compound, space group, method, formation energy [eV/atom]
Na2AgBiO4, P2/c, r2SCAN, -1.20